{"formula": "Ti2V2BeC4", "sg": "P3m1", "xc": "LDA", "net moment [μB per atom]": 0.00}